Simulation summary

AlGa₇Te₃Se₅ [P3m1, trigonal], Cl_Se (site 4 of 5), Cl doping level: 6.67% / rVV10 (remark: doubtful) / net μ_spin per cell 0.213 μ_B / maximum local spin moment 0.016 μ_B
Sr₃Ga₃Ge₂TaO₁₄ [P321, trigonal], In_Ge, site fraction 1/4 / r²SCAN / net μ_spin per cell 1 μ_B / maximum local spin moment 0.340 μ_B
2H-CuAlO2 [P63/mmc], Pb substituting for Al, 12.5% Pb / PBEsol (remark: doubtful) / net μ_spin per cell 0.123 μ_B / maximum local spin moment 0.016 μ_B
Sr₂BaO [Fd3̄m, cubic], Hf_Sr, site fraction 1/16 / MS-PBEl (remark: doubtful: the moment doesn't fit the electron count, so bands are partly filled on this k-mesh) / net μ_spin per cell 5.106 μ_B / maximum local spin moment 0.100 μ_B
In₂MgGeO₆ [R3, rhombohedral], N_O (site 2 of 2), site fraction 1/24 / LDA / net μ_spin per cell 1 μ_B / maximum local spin moment 0.663 μ_B
GeAl₂O₄ [Ama2, orthorhombic], Si_Al, site fraction 1/12 / r2SCAN+rVV10 / net μ_spin per cell 1 μ_B / maximum local spin moment 0.188 μ_B
Cs3ClBr2 [P-3m1], neutral Cs vacancy (next to 3 Br and 3 Cl), 24-atom cell / r²SCAN / net μ_spin per cell 0.997 μ_B / maximum local spin moment 0.177 μ_B
HgKRbTe [F4̄3m, cubic], Sr_K, site fraction 1/8 / BLYP+D3 (remark: doubtful) / net μ_spin per cell 0.000 μ_B / maximum local spin moment 0.000 μ_B
β-MgMoO4 [C2/m], P substituting for Mg (site 2 of 2), 1 in 4 / optB88-vdW / net μ_spin per cell 1 μ_B / maximum local spin moment 0.328 μ_B
B20 cobalt monosilicide [P2₁3, cubic], Fe_Si, site fraction 1/16 / PBEsol (remark: doubtful: the moment doesn't fit the electron count, so bands are partly filled on this k-mesh) / net μ_spin per cell 4.671 μ_B / maximum local spin moment 2.797 μ_B
Pt₂HfS₃Se₃, N_S (site 2 of 3) in a sheet, site fraction 1/9 / LDA / net μ_spin per cell 0.993 μ_B / maximum local spin moment 0.647 μ_B
CsSrBr₃ (cesium strontium bromide) [R3̄, rhombohedral], neutral Va_Br, 30-atom supercell / r²SCAN / net μ_spin per cell 1 μ_B / maximum local spin moment 0.039 μ_B
NiPt₉Mg₂ [P4/mmm, tetragonal], Li_Mg, site fraction 1/8 / r²SCAN (remark: doubtful) / net μ_spin per cell 4.832 μ_B
CrZnScO₄ [Imma, orthorhombic], neutral Zn_Sc, 28-atom supercell / r²SCAN (remark: doubtful) / net μ_spin per cell 0.320 μ_B / maximum local spin moment 2.425 μ_B
CaLa2CoO6 [R-3], neutral Ca-on-La antisite, 30-atom cell / r²SCAN / net μ_spin per cell 4 μ_B
Mo₃ZrS₅Te₃ [P3m1, trigonal], neutral Sᵢ, 36-atom supercell / rVV10 (remark: doubtful) / net μ_spin per cell 1.166 μ_B
3C-SiC [F-43m], Au substituting for Si, 1 in 27 / LDA (remark: doubtful) / net μ_spin per cell 0.002 μ_B / maximum local spin moment 0.000 μ_B
monoclinic TaBiBa₂O₆, Ge_Ta, site fraction 1/4 / r²SCAN (remark: doubtful) / net μ_spin per cell 0.991 μ_B
CrInCs₂Br₆ [Fm3̄m, cubic], neutral Va_Br, 30-atom supercell / r²SCAN (remark: not the ground state) / net μ_spin per cell 10 μ_B / maximum local spin moment 3.663 μ_B
MnHgO₃ [R3̄, rhombohedral], neutral Hᵢ, 30-atom supercell / r2SCAN-L / net μ_spin per cell 1 μ_B / maximum local spin moment 3.459 μ_B
Fe₃Sr₃Si₂SbO₁₄ [P321, trigonal], Zn_Fe, site fraction 1/6 / vdW-DF2 (remark: not the ground state) / net μ_spin per cell 24 μ_B / maximum local spin moment 3.977 μ_B
GaIn₅As₄Sb₂ [Pmm2, orthorhombic], neutral Va_In (site 1 of 5), 24-atom supercell / r2SCAN+D3(BJ)-ATM (remark: doubtful: the moment doesn't fit the electron count, so bands are partly filled on this k-mesh) / net μ_spin per cell 1.148 μ_B / maximum local spin moment 0.248 μ_B
alpha-gallia [R3̄c, rhombohedral], Au_Ga, Au doping level: 25% / r2SCAN+D3(BJ)-ATM / net μ_spin per cell 2 μ_B / maximum local spin moment 0.892 μ_B
fluorite-type americium(IV) oxide, neutral Va_O, 24-atom supercell / HSE06 / net μ_spin per cell 42 μ_B / maximum local spin moment 4.986 μ_B
zinc-blende GaSb [F-43m], W substituting for Ga, 1 in 16 / PBEsol (remark: doubtful: a missing or small moment may come from starting with too little spin, or none) / net μ_spin per cell 1.033 μ_B / maximum local spin moment 0.586 μ_B
Bi2MnNiO6 [P21/c], neutral Mn-on-Ni antisite, 40-atom cell / r²SCAN / net μ_spin per cell 23 μ_B / maximum local spin moment 3.894 μ_B
CuPN2 [I-42d], W substituting for Cu, 1 in 8 / r²SCAN (remark: doubtful) / net μ_spin per cell 0.000 μ_B / maximum local spin moment 0.000 μ_B
YOCl [R-3m], Te substituting for Cl, 1 in 8 / rVV10 / net μ_spin per cell 1 μ_B
Zr₃Al₂Zn₃N₈ [Cm, monoclinic], C_N (site 5 of 6), site fraction 1/16 / r²SCAN / net μ_spin per cell 1 μ_B / maximum local spin moment 0.417 μ_B
Sr₄NaB₃N₆ [Im3̄m, cubic], neutral Bᵢ, 28-atom supercell / r²SCAN / net μ_spin per cell 1 μ_B / maximum local spin moment 0.083 μ_B
CoBa₂Si₂O₇ [P4̄2₁m, tetragonal], Cu_Co, site fraction 1/4 / r²SCAN / net μ_spin per cell 10 μ_B / maximum local spin moment 2.576 μ_B
AgYTe₂O₈ [I4̄, tetragonal], Nb_Te (site 1 of 2), site fraction 1/8 / r2SCAN+D3(BJ)-ATM / net μ_spin per cell 1 μ_B / maximum local spin moment 0.176 μ_B